Formula  Space group  Case  Method  Remark  Result  observed
InSbNi2O6  R3  ε_biax = -3% in the (0001) plane  PBE+U  -  magnetic moment 0.00 μB per atom  -
AlCu  Pm-3m  starting from the CsCl-type structure  r2SCAN meta-GGA  -  calculated band gap 0.00 eV  AlCu (body-centered orthorhombic): band gap = 0 eV (metallic, no gap)
rock-salt ScN  Fm-3m  -  PBE0  doubtful: the step to a band edge, which was taken from another method's bands, may not hold here  calculated smallest direct gap 2.680 eV  smallest direct gap = 2.1 eV (rock-salt)
SiGeO4  Cmmm  -  DFT (PBEsol)  doubtful: it includes the strain energy of another functional's geometry  formation energy -2.24 eV per atom  -
ZnSiN2  P3m1  -  r²SCAN0  -  calculated smallest direct gap 2.880 eV  -
Sc2AlN3  I4/mmm  ε_biax = -2.4% in the (110) plane  DFT (PBE)  -  energy relative to the unstrained cell 18.09 meV/atom; mean in-plane stress, positive in tension -11.82 GPa  -
ordered W0.75Mo0.25O3  P4  -3% biaxial strain in (100), no Poisson relaxation  PET-OMat-S (machine-learned potential)  -  lowest optical phonon at the zone centre (negative if imaginary) -147.4 cm⁻¹  -
GaY2N3  P3m1  -  PET-OMAD-S (machine-learned potential)  -  volume 15.6 Å³ per atom  -
IrNi  Cmmm  -  DFT (PBEsol)  -  formation energy 0.24 eV per atom  -
NbMoS3Se  P3m1  -  PBE+D3(BJ)  -  lattice constant a 3.251 Å; lattice constant c 12.16 Å; density 5.432 g/cm³; mean distance to the nearest neighbour 2.454 Å; shortest distance from Nb to its first shell of neighbours 2.440 Å; longest distance from Nb to its first shell of neighbours 2.578 Å  -
HFeSe2  Pnnm  -  PET-OMat-S (machine-learned potential)  -  volume 14.1 Å³ per atom  -
GeHf5N8  Pm  -  SevenNet-0 (machine-learned potential)  -  formation energy -1.31 eV per atom  -
Ba2GaTaO6  P4/mmm  ε_biax = +1.2% in the (100) plane  MACE-MPA-0 (machine-learned potential)  without LO-TO splitting  highest zone-center phonon 660 cm⁻¹  -
Ge3C5  Cm  at p = 6 GPa  optB88-vdW  -  volume 12.1 Å³ per atom  -
rocksalt TaC  -  -  WC  without LO-TO splitting  highest zone-center phonon 555 cm⁻¹  -
Li4CoZnIn2  R3m  ε_biax = +1.6% in the (10-10) plane  DFT (PBEsol)  -  lattice constant c 22.10 Å; density 5.098 g/cm³; mean distance to the nearest neighbour 2.657 Å; shortest distance from In to its first shell of neighbours 2.619 Å; longest distance from In to its first shell of neighbours 3.260 Å; strain normal to the (10-10) plane -0.925 %  -
InBNAs  Pmm2  -  DFT (PBEsol)  -  volume 15.7 Å³ per atom  -
Ca3BN2Br3  R32  +3% biaxial strain in (0001), no Poisson relaxation  PET-MAD-S 1.6 (machine-learned potential)  -  energy relative to the unstrained cell 6.765 meV/atom; mean in-plane stress, positive in tension 1.349 GPa  -
BaCoGe  P213  -  DFT (PBE)  -  largest spin moment on one atom 0.010 μB  -
LaCu4Ni  Cmmm  -1% biaxial strain in the (001) plane  DFT (PBEsol)  -  lattice constant a 5.020 Å; lattice constant b 8.726 Å; lattice constant c 4.028 Å; density 8.504 g/cm³; mean distance to the nearest neighbour 2.546 Å; shortest distance from Cu to its first shell of neighbours 2.469 Å  -
GeSi2O6  C222  ε_biax = +3.6% in the (100) plane  DFT (PBEsol)  doubtful  hole mass (harmonic mean over directions) 2.598 m_e  -
BiAlO3  R3m  ε_biax = -2.4% in the (0001) plane  r2SCAN meta-GGA  -  energy relative to the unstrained cell 17.52 meV/atom; mean in-plane stress, positive in tension -10.55 GPa  -
Pb4SnTe5  I4/mmm  -  DFT (PBE)  -  calculated smallest direct gap 0.576 eV  Pb0.8Sn0.2Te (alloy, Fm-3m): band gap = 0.21 eV (300 K, p-type, electrolyte contact, near-surface region, capacitance-voltage extrapolation)
Pt2Co3Ni3  P4mm  -  DFT (PBE)  -  density of states within about 0.2 eV of the Fermi level 1.133 states/eV per atom; spin polarisation near the Fermi level -58.79 %; largest spin moment on one atom 1.783 μB  -
Co3Ni4Ge4  P3m1  +1% biaxial strain in the (11-20) plane, other dimensions held  DFT (PBEsol)  -  mean distance to the nearest neighbour 2.352 Å; shortest distance from Co to its first shell of neighbours 2.272 Å; longest distance from Co to its first shell of neighbours 2.620 Å  -
AuAlPCl  R3m  -  rev-vdW-DF2  -  calculated band gap 0.00 eV  -
KBi4O6I  P6/mmm  -  DFT (PBEsol)  without LO-TO splitting  highest zone-center phonon 660 cm⁻¹  -
ordered Sn0.5Ge0.5S  Cm  ε_biax = +1.5% in the (001) plane  r2SCAN meta-GGA  doubtful: it relaxed to a cell whose proportions differ from the given one's by over 8%  calculated smallest direct gap 0.318 eV  -
L10 FePd  -  at p = 5 GPa  PET-OMat-S (machine-learned potential)  -  volume 12.7 Å³ per atom  -
ordered Sn0.2Si0.8C  P3m1  -  GFN1-xTB (tight binding)  -  hole mass (harmonic mean over directions) 1.204 m_e; shear modulus (Hill average) 121.8 GPa; Young's modulus (Hill average) 303.7 GPa; elastic constant C11 400.4 GPa; elastic constant C12 125.6 GPa  -
ScInAlN3  P3m1  -  MACE-MPA-0 (machine-learned potential)  -  lowest optical phonon at the zone centre (negative if imaginary) 120.3 cm⁻¹  -
SnGeO2  -  sheet, +2.4% uniaxial strain along a shortest lattice vector, other dimensions held  DFT (PBE)  doubtful  shortest distance from Ge to its first shell of neighbours 1.939 Å  -